Simulation summary

Rh2Al5 (P63/mmc) | r2SCAN | nearest-neighbour Rh–Al distance 2.44 Å